First-principles data

* cubic perovskite barium zirconate: G0W0 with the Bethe-Salpeter equation (from r2SCAN) theoretical exciton binding energy included in the optical gap 0.33 eV
* YTh$_2$SiN$_5$ (space group Ccce): the Wannier-Mott model (on r2SCAN's masses and permittivity) (remark: by the Wannier-Mott model) theoretical exciton binding energy included in the optical gap 0.09 eV
* triclinic CaGe$_2$O$_5$: the Wannier-Mott model (on r2SCAN's masses and permittivity) (remark: by the Wannier-Mott model) theoretical exciton binding energy included in the optical gap 0.34 eV